According to r²SCAN+SOC, the (100) face of zirconium ruthenium silicide ZrRu<sub>2</sub>Si<sub>2</sub> (I4/mmm, no. 139) (8.1 Å thin film) has a specific surface energy of 2.56 J m⁻².
At the GGA-PBEsol level, the (110) surface of WNi3Zn2 (P4/mmm) (3.8 Å film) shows a specific surface energy of 2.31 J m⁻².
According to r²SCAN, rock-salt AgF (001) (4.9 Å thin film) (remark: doubtful: it includes the strain energy of another functional's geometry) has a specific surface energy of 0.34 J m⁻².
At the r²SCAN level, the (101) face of titanium cobalt germanide Ti<sub>4</sub>CoGe<sub>3</sub> (I4/mcm, no. 140) (8.8 Å thin film) shows a specific surface energy of 1.84 J m⁻².
According to AM05, Mg<sub>2</sub>Pb<sub>3</sub>S<sub>3</sub>Se<sub>2</sub> (11-20) (R-3m, no. 166) (6.0 Å thin film) (remark: doubtful: it includes the strain energy of another functional's geometry) has a specific surface energy of 0.63 J m⁻².
According to HISS, Ba<sub>6</sub>FO<sub>5</sub> (010) (C2/m, no. 12) (17.4 Å thin film) (remark: doubtful: it includes the strain energy of another functional's geometry) has a specific surface energy of 0.88 J m⁻².
According to rev-vdW-DF2, the (110) surface of MgPt8 (I4/mmm) (5.9 Å film) (remark: doubtful: it includes the strain energy of another functional's geometry) has a specific surface energy of 2.23 J m⁻².
According to HSEsol, the (010) surface of Pb3SnS4 (P21/m) (10.3 Å film) (remark: doubtful: it includes the strain energy of another functional's geometry) has a specific surface energy of 0.37 J m⁻².
According to GGA-PBEsol, the (001) face of Sc-Au-Ga compound ScAu<sub>8</sub>Ga<sub>2</sub> (P-1, no. 2) (14.8 Å thin film) has a specific surface energy of 0.89 J m⁻².
At the r²SCAN+rVV10 level, the (101) face of Mg-Ti compound MgTi (P4/nmm, no. 129) (13.7 Å thin film) shows a specific surface energy of 1.61 J m⁻².
At the MACE-MPA-0 (machine-learned potential) level, the (110) face of Ta-W-Mo compound Ta<sub>3</sub>W<sub>2</sub>Mo (P4/mmm, no. 123) (4.5 Å thin film) shows a specific surface energy of 2.79 J m⁻².
At the MACE-MPA-0 (machine-learned potential) level, the (010) face of Au-Ag-Ga compound Au<sub>2</sub>Ag<sub>7</sub>Ga<sub>2</sub> (C2/m, no. 12) (8.0 Å thin film) shows a specific surface energy of 0.84 J m⁻².